Pd₃Rb₂S₄ (space group Fmmm)
functional: r2SCAN
high-frequency edge of the phonon DOS: 356 1/cm
mean phonon frequency: 174 1/cm
Debye characteristic temperature from the first moment of the phonon spectrum: 333 K
widest gap in the phonon density of states: 42 1/cm
E_ZPE: 32.3 meV atom⁻¹
constant-volume specific heat (Cv, 298 K): 0.336 J/g·K

D022 VNi3 (space group I4/mmm)
functional: r2SCAN
high-frequency edge of the phonon DOS: 298 1/cm
mean phonon frequency: 213 1/cm
Debye characteristic temperature from the first moment of the phonon spectrum: 408 K
widest gap in the phonon density of states: 0 1/cm
E_ZPE: 39.5 meV atom⁻¹
constant-volume specific heat (Cv, 298 K): 0.401 J/g·K

In₂Mg₃S₆ (space group R3)
functional: r2SCAN+rVV10
high-frequency edge of the phonon DOS: 429 1/cm
highest longitudinal-optic mode frequency at the Brillouin zone centre: 429 1/cm
mean phonon frequency: 225 1/cm
Debye characteristic temperature from the first moment of the phonon spectrum: 431 K
widest gap in the phonon density of states: 11 1/cm
E_ZPE: 41.8 meV atom⁻¹

In₂BaP₂ (space group P2₁/m)
functional: r2SCAN+rVV10
high-frequency edge of the phonon DOS: 307 1/cm
highest longitudinal-optic mode frequency at the Brillouin zone centre: 307 1/cm
mean phonon frequency: 159 1/cm
Debye characteristic temperature from the first moment of the phonon spectrum: 306 K
widest gap in the phonon density of states: 42 1/cm
E_ZPE: 29.7 meV atom⁻¹

magnesium disulfate (space group P-1)
functional: r2SCAN
high-frequency edge of the phonon DOS: 1382 1/cm
highest longitudinal-optic mode frequency at the Brillouin zone centre: 1382 1/cm
mean phonon frequency: 540 1/cm
Debye characteristic temperature from the first moment of the phonon spectrum: 1036 K
widest gap in the phonon density of states: 234 1/cm
E_ZPE: 100.4 meV atom⁻¹

SrCaZnN2 (space group I4mm)
functional: r2SCAN
high-frequency edge of the phonon DOS: 784 1/cm
highest longitudinal-optic mode frequency at the Brillouin zone centre: 784 1/cm
mean phonon frequency: 264 1/cm
Debye characteristic temperature from the first moment of the phonon spectrum: 507 K
widest gap in the phonon density of states: 206 1/cm
E_ZPE: 49.1 meV atom⁻¹

PtMgSi (space group Pnma)
functional: r2SCAN
high-frequency edge of the phonon DOS: 396 1/cm
mean phonon frequency: 204 1/cm
Debye characteristic temperature from the first moment of the phonon spectrum: 392 K
widest gap in the phonon density of states: 20 1/cm
E_ZPE: 38.0 meV atom⁻¹
constant-volume specific heat (Cv, 298 K): 0.274 J/g·K

Cr₄FeCuSe₈ (space group F-43m)
functional: r2SCAN
remark: may be too low, without LO-TO splitting
high-frequency edge of the phonon DOS: 285 1/cm

Cu6CrO8 (space group Pm-3)
functional: r2SCAN+U
high-frequency edge of the phonon DOS: 648 1/cm
highest longitudinal-optic mode frequency at the Brillouin zone centre: 626 1/cm
mean phonon frequency: 348 1/cm
Debye characteristic temperature from the first moment of the phonon spectrum: 668 K
widest gap in the phonon density of states: 0 1/cm
E_ZPE: 64.8 meV atom⁻¹

marcasite lithium superoxide (space group Pnnm)
functional: r2SCAN
remark: may be too low, without LO-TO splitting
high-frequency edge of the phonon DOS: 1247 1/cm

CrMg₂CaN₄ (space group Pmn2₁)
functional: r2SCAN
high-frequency edge of the phonon DOS: 907 1/cm
highest longitudinal-optic mode frequency at the Brillouin zone centre: 907 1/cm
mean phonon frequency: 417 1/cm
Debye characteristic temperature from the first moment of the phonon spectrum: 800 K
widest gap in the phonon density of states: 87 1/cm
E_ZPE: 77.5 meV atom⁻¹

NbIrBa₂O₆ (space group Fm-3m)
functional: r2SCAN
high-frequency edge of the phonon DOS: 772 1/cm
mean phonon frequency: 320 1/cm
Debye characteristic temperature from the first moment of the phonon spectrum: 613 K
widest gap in the phonon density of states: 99 1/cm
E_ZPE: 59.5 meV atom⁻¹
constant-volume specific heat (Cv, 298 K): 0.304 J/g·K

Ba₇PtB₆O₁₈ (space group R-3)
functional: r2SCAN
high-frequency edge of the phonon DOS: 1345 1/cm
highest longitudinal-optic mode frequency at the Brillouin zone centre: 1342 1/cm
mean phonon frequency: 450 1/cm
Debye characteristic temperature from the first moment of the phonon spectrum: 863 K
widest gap in the phonon density of states: 205 1/cm
E_ZPE: 83.7 meV atom⁻¹

L-SbOF (space group Pnma)
functional: r2SCAN+rVV10
high-frequency edge of the phonon DOS: 685 1/cm
highest longitudinal-optic mode frequency at the Brillouin zone centre: 664 1/cm
mean phonon frequency: 281 1/cm
Debye characteristic temperature from the first moment of the phonon spectrum: 540 K
widest gap in the phonon density of states: 8 1/cm
E_ZPE: 52.3 meV atom⁻¹

BaNi(SO4)2 (space group C2/m)
functional: r2SCAN+U
high-frequency edge of the phonon DOS: 1285 1/cm
highest longitudinal-optic mode frequency at the Brillouin zone centre: 1285 1/cm
mean phonon frequency: 482 1/cm
Debye characteristic temperature from the first moment of the phonon spectrum: 925 K
widest gap in the phonon density of states: 309 1/cm
E_ZPE: 89.6 meV atom⁻¹

Ag₂CaF₈ (space group I422)
functional: r2SCAN
high-frequency edge of the phonon DOS: 629 1/cm
highest longitudinal-optic mode frequency at the Brillouin zone centre: 626 1/cm
mean phonon frequency: 269 1/cm
Debye characteristic temperature from the first moment of the phonon spectrum: 516 K
widest gap in the phonon density of states: 140 1/cm
E_ZPE: 50.0 meV atom⁻¹

L12-ordered IrMn₃
functional: r2SCAN
high-frequency edge of the phonon DOS: 303 1/cm
mean phonon frequency: 181 1/cm
Debye characteristic temperature from the first moment of the phonon spectrum: 347 K
widest gap in the phonon density of states: 0 1/cm
E_ZPE: 33.6 meV atom⁻¹
constant-volume specific heat (Cv, 298 K): 0.261 J/g·K

zinc fluorogermanate (space group P-31c)
functional: r2SCAN
high-frequency edge of the phonon DOS: 690 1/cm
mean phonon frequency: 318 1/cm
Debye characteristic temperature from the first moment of the phonon spectrum: 609 K
widest gap in the phonon density of states: 49 1/cm
E_ZPE: 59.1 meV atom⁻¹
constant-volume specific heat (Cv, 298 K): 0.637 J/g·K

Nb₄Ti₂Ba₇O₂₁ (space group R-3m)
functional: r2SCAN
high-frequency edge of the phonon DOS: 857 1/cm
highest longitudinal-optic mode frequency at the Brillouin zone centre: 857 1/cm
mean phonon frequency: 315 1/cm
Debye characteristic temperature from the first moment of the phonon spectrum: 603 K
widest gap in the phonon density of states: 46 1/cm
E_ZPE: 58.5 meV atom⁻¹

RbAuI₄O₁₂ (space group C2)
functional: r2SCAN
high-frequency edge of the phonon DOS: 830 1/cm
highest longitudinal-optic mode frequency at the Brillouin zone centre: 830 1/cm
mean phonon frequency: 329 1/cm
Debye characteristic temperature from the first moment of the phonon spectrum: 632 K
widest gap in the phonon density of states: 138 1/cm
E_ZPE: 61.3 meV atom⁻¹

chalcopyrite-type BeSiP₂
functional: r2SCAN
high-frequency edge of the phonon DOS: 617 1/cm
highest longitudinal-optic mode frequency at the Brillouin zone centre: 617 1/cm
mean phonon frequency: 382 1/cm
Debye characteristic temperature from the first moment of the phonon spectrum: 733 K
widest gap in the phonon density of states: 56 1/cm
E_ZPE: 71.0 meV atom⁻¹

SnAl₂BaS₆ (space group C2/c)
functional: r2SCAN+rVV10
high-frequency edge of the phonon DOS: 509 1/cm
highest longitudinal-optic mode frequency at the Brillouin zone centre: 509 1/cm
mean phonon frequency: 231 1/cm
Debye characteristic temperature from the first moment of the phonon spectrum: 443 K
widest gap in the phonon density of states: 36 1/cm
E_ZPE: 42.9 meV atom⁻¹

MnNbO4 (space group C2/m)
functional: r2SCAN+U
high-frequency edge of the phonon DOS: 982 1/cm
highest longitudinal-optic mode frequency at the Brillouin zone centre: 976 1/cm
mean phonon frequency: 376 1/cm
Debye characteristic temperature from the first moment of the phonon spectrum: 722 K
widest gap in the phonon density of states: 28 1/cm
E_ZPE: 70.0 meV atom⁻¹

PtSr₈Si₂O₁₄ (space group C2)
functional: r2SCAN
high-frequency edge of the phonon DOS: 981 1/cm
highest longitudinal-optic mode frequency at the Brillouin zone centre: 977 1/cm